Computed values

β-K2SO4-type Ba2SiO4 by r2SCAN+rVV10 => magnetic moment 0.00 μ_B/atom
ZrPd8In7 [Pm-3m] by r2SCAN meta-GGA => magnetic moment 0.00 μ_B/atom